{"formula": "interstitial O in a stack of orthorhombic Hf0.5Zr0.5O2 between TiN(111) electrodes", "case": "6.7 Å from the electrode's outer plane at interface 1, in the orthorhombic Hf0.5Zr0.5O2, 6.3×10¹³ per cm²", "xc": "r²SCAN", "remark": "one site in one model; the defect moves or rebonds away from this site", "number of Bader electrons that the electrode gains from the defect": -0.56, "Bader charge of the O atom [e]": -1.35, "length of the O atom's shortest bond, to Zr [Å]": 2.05}
{"formula": "Al on Hf's site in a stack of amorphous HfO2 between TaN(001) electrodes with 4.8 more O per nm²", "case": "2.7 Å from the electrode's outer plane at interface 1, at a site bonded to 1 N + 6 O, 8.0×10¹³ per cm²", "xc": "HSE06", "remark": "one site in one model", "number of Bader electrons that the electrode gains from the defect": -0.41, "Bader charge of the Al atom [e]": 2.56}
{"formula": "Al on Zr's site in a stack of orthorhombic Hf0.5Zr0.5O2 between W(001) electrodes with 6.0 more O per nm²", "case": "interface 1, orthorhombic Hf₀.₅Zr₀.₅O₂ side, 3.1 Å from the electrode's outermost atomic plane, site with 7 bonds to O, sheet density 7.5×10¹³ cm⁻²", "xc": "LAK", "remark": "one site in one model", "number of Bader electrons that the electrode gains from the defect": -0.38, "Bader charge of the Al atom [e]": 2.59}
{"formula": "La_Hf substitutional defect in the TiN(001)/m-HfO₂(010)/TiN(001) heterostructure with 3.7 O/nm² in excess", "case": "2.8 Å from the electrode's outer plane at interface 1, at a site bonded to 6 O, 9.4×10¹³ per cm²", "xc": "GGA-PBEsol", "remark": "one site in one model", "number of Bader electrons that the electrode gains from the defect": -0.22, "Bader charge of the La atom [e]": 2.06}
{"formula": "interstitial-type O defect in an electrode/dielectric/electrode stack of W(110) and amorphous HfO₂", "case": "interface #1, 1.2 Å from the electrode's outermost atomic layer, 8.8×10¹³/cm²", "xc": "LAK", "remark": "one site in one model", "number of Bader electrons that the electrode gains from the defect": -1.12, "Bader charge of the O atom [e]": -1.30}
{"formula": "interstitial N in a stack of amorphous Al2O3 between Mo(110) electrodes", "case": "1.3 Å from the electrode's outer plane at interface 1, 8.9×10¹³ per cm²", "xc": "LAK", "remark": "one site in one model; unstable Bader basins", "number of Bader electrons that the electrode gains from the defect": -1.07, "Bader charge of the N atom [e]": -2.02}
{"formula": "interstitial H in a stack of amorphous ZrO₂ sandwiched between TiN(001) electrodes", "case": "interface #1, 1.8 Å from the electrode's outermost atomic layer, 8.6×10¹³/cm²", "xc": "GGA-PBEsol", "remark": "one site in one model", "number of Bader electrons that the electrode gains from the defect": 0.22, "Bader charge of the H atom [e]": -0.56}
{"formula": "interstitial F in an amorphous SiO₂ stack with Ru(0001) electrodes on both sides and 1.1 extra O per nm²", "case": "interface #1, 1.7 Å from the electrode's outermost atomic layer, 10.5×10¹³/cm²", "xc": "GGA-PBEsol", "remark": "one site in one model", "number of Bader electrons that the electrode gains from the defect": -0.61, "Bader charge of the F atom [e]": -0.64}
{"formula": "F_O in the Ti₃AlC(001)/m-HfO₂(001)/Ti₃AlC(001) stack", "case": "site coordinated to 2 Hf and 1 Ti, 2.7 Å from the electrode's surface plane at interface 1, 7.5×10¹³ cm⁻²", "xc": "HSE06", "remark": "one site in one model; the defect moves or rebonds away from this site; run without spin", "number of Bader electrons that the electrode gains from the defect": 0.13, "Bader charge of the F atom [e]": -0.86}
{"formula": "O site occupied by N in a stack of amorphous Al₂O₃ between two W(110) contacts with an extra 6.2 O per nm²", "case": "site coordinated to 1 Al and 3 W, 1.2 Å from the electrode's surface plane at interface 1, 8.8×10¹³ cm⁻²", "xc": "LAK", "remark": "one site in one model; unstable Bader basins", "number of Bader electrons that the electrode gains from the defect": -0.32, "Bader charge of the N atom [e]": -1.81}
{"formula": "interstitial-type F defect in an electrode/dielectric/electrode stack of Pt(111) and amorphous HfO₂", "case": "interface #1, 1.9 Å from the electrode's outermost atomic layer, 9.9×10¹³/cm²", "xc": "r²SCAN", "remark": "one site in one model; only metastable here", "number of Bader electrons that the electrode gains from the defect": -0.51, "length of the F atom's shortest bond, to Hf [Å]": 2.22, "Bader charge of the F atom [e]": -0.78}